Computed values

At the DFT (PBEsol) level, CsTl₂InCl₆ (R3) shows a theoretical smallest direct gap of 3.324 eV.
According to M08-HX, Rb₃K₃Hg₃Te₂Se (Imm2) (pressure: 2 GPa) has a theoretical smallest direct gap of 4.533 eV.
As measured, unstrained Al2O3 (sapphire, R-3c) has a band gap of 9.0 eV. According to rMS-RPBEl, theta-Al₂O₃ (+1.6% [100] uniaxial strain) has a theoretical smallest direct gap of 5.467 eV.
At the HSE06 hybrid DFT level, Li4Cl3Br (Pm-3m) (+2.4% biaxial strain in the (001) plane) shows a theoretical smallest direct gap of 7.092 eV, an energy relative to the unstrained cell of 3.185 meV/atom and a mean in-plane stress, positive in tension of 1.127 GPa.
At the AM05 level, LaAlTa2O8 (Cmmm) shows a theoretical smallest direct gap of 2.725 eV.
At the DFT-LDA level, GeSi3 (P-4m2) (+1.5% biaxial strain in the (001) plane) shows a theoretical smallest direct gap of 0.481 eV.
At the r2SCAN meta-GGA level, B₂AsSb (P-4m2) (uniaxial [001] strain of -2.25%, laterally clamped) shows a theoretical smallest direct gap of 0.855 eV.
Measurements on SrTaNO2 (I4/mcm) find an optical gap of 2.1 eV (powder, diffuse reflectance onset). According to sX-LDA, SrTaNO₂ (Ima2) has a theoretical smallest direct gap of 1.369 eV.
At the HSE06 hybrid DFT level, CsK₂As (Fm-3m) (same cell size and shape as CsK₂Sb) shows a theoretical smallest direct gap of 0.958 eV.
At the BLYP level, MgSnP2 (I-42d) (+3.6% uniaxial strain along [110], other dimensions held) shows a theoretical smallest direct gap of 1.077 eV.
When ZnTe (F-43m) is measured, the band gap is 2.26 eV (bulk). According to HSEsol, ZnTe has a theoretical smallest direct gap of 2.100 eV.
In experiments on unstrained CaO (NaCl structure, Fm-3m), the smallest direct gap is 6.88 eV (2 K, at X). At the DFT-LDA level, CaO (+1.6% [110] uniaxial strain) shows a theoretical smallest direct gap of 3.765 eV.
At the DFT (PBEsol) level, K₂S (Fm-3m) (+1% [111] uniaxial strain) shows a theoretical smallest direct gap of 2.541 eV.
According to HSE06 hybrid DFT, InGaAlN₃ (P6₃mc) has a theoretical smallest direct gap of 2.098 eV.
At the SCAN+rVV10 level, Ba₂ZnO₂Cl₂ (C2/m) shows a theoretical smallest direct gap of 4.813 eV.
As measured, unstrained BeTe (zinc blende, F-43m) has a smallest direct gap of 4.1 eV (300 K, optical reflection). At the revPBE0 level, zincblende BeTe (shear strain of +0.75% between the [110] and [001] directions) shows a theoretical smallest direct gap of 5.138 eV, an energy relative to the unstrained cell of 0.223 meV/atom and a shear stress of 0.389 GPa.